Calculated properties

Q: What does PBEsol give for Ag substituting for Cr in CrF2 (P21/c) (under -1.2% of biaxial strain in the (100) plane, 1 in 12)?
A: The lattice constant a is 3.517 Å, the b-axis lattice constant is 4.615 Å, the cell parameter along the c axis is 5.448 Å, the ⟨d_NN⟩ (dopant site, 4-fold coordination) is 2.358 Å and the atomic volume change ΔΩ/Ω_0 is 0.307 %.

Q: What does PBEsol give for TaSiC2 (#156)?
A: The average DOS within approximately ±0.4 eV of the Fermi level is 0.287 states/eV per atom.

Task: estimate the PBEsol result for the (110) face of B2 cobalt monoaluminide (#221) (10.1 Å thick).
Answer: average DOS within approximately ±0.2 eV of the Fermi level 0.630 states/eV per atom

Task: estimate the PBE result for a free-standing 2D crystal of ordered Ba0.5Sr0.5Bi2O4.
Answer: calculated band gap E_g 2.88 eV

Q: What does PBEsol give for the point defect Se_N in osbornite (titanium(III) nitride) (1 out of 16)?
A: The lattice constant a is 4.276 Å, the ⟨d_NN⟩ (dopant site, 6-fold coordination) is 2.361 Å and the atomic volume change ΔΩ/Ω_0 is 5.203 %.

Task: estimate the r2SCAN result for the neutral point defect Se_i in Zn3SeTe2 (#156) (supercell size: 24 atoms).
Answer: largest atomic shift in the host crystal 1.362 Å

Q: What does PBE give for the neutral point defect V_Al (site 1 of 4) in ordered In0.2Al0.8P0.6As0.4 (#160) (40-atom simulation cell, with respect to the elemental phases) (remark: doubtful)?
A: The E_f is 3.91 eV.

Task: estimate the r2SCAN result for Ga substituting for Si (site 2 of 2) in Ge5Si (R3) (1 in 4) (remark: doubtful: it includes the strain energy of another functional's geometry).
Answer: substitutional energy 0.04 eV

Q: What does PBE give for the neutral point defect V_Ba (site 4 of 4) in Ba4Cu2O3S3 (#1) (supercell size: 36 atoms)?
A: The mean radial displacement of the defect's first coordination shell (positive outward) is 0.305 Å and the largest atomic shift in the host crystal is 0.592 Å.

Q: What does SevenNet-0 (machine-learned potential) give for VMo2GeSi5 (Cm)?
A: The G_H is 64.18 GPa, the isotropic Young's modulus in the Voigt–Reuss–Hill (VRH) scheme is 172.8 GPa, the Poisson's ratio (Voigt–Reuss–Hill average) is 0.347, the longitudinal sound speed in the polycrystalline material is 6.671 km/s, the S-wave velocity of the polycrystalline material is 3.233 km/s and the Debye temperature Θ_D from the average sound velocity is 452.1 K.

Task: estimate the r2SCAN result for the (110) face of V2MoRu (#225) (6.4 Å thick).
Answer: average distance from each atom to its closest neighbor 2.551 Å, separation of the film's two opposite outermost atomic planes 4.224 Å and minimum atomic pair distance r_min 2.542 Å

Q: What does RPBE give for the (001) face of MnP-type nickel monosilicide (5.6 Å thick) (remark: doubtful: it includes the strain energy of another functional's geometry)?
A: The γ_surf is 1.91 J m-2.

Task: estimate the WC result for the (10-10) surface of cinnabar-type CdTe (P3221) (13.3 Å film).
Answer: calculated lowest direct bandgap 1.081 eV
In the lab, bulk CdTe (F-43m) shows a band gap of 1.45 eV (298 K).

Q: What does PBEsol give for ordered Mg0.75Zn0.25SiO3 (#5)?
A: The ΔH_f is -2.76 eV/atom.

Q: What does PBE give for ordered Hf0.25Ti0.25Zr0.5O2 (#1)?
A: The mixing energy relative to HfZrO4 and TiZrO4 in the P21 structure is -5.785 meV per atom.

Q: What does vdW-DF-cx give for a free-standing 2D crystal of ordered Hf0.5Zr0.5S2 (#12) (N = 2 layers)?
A: The ionisation energy is 6.47 eV.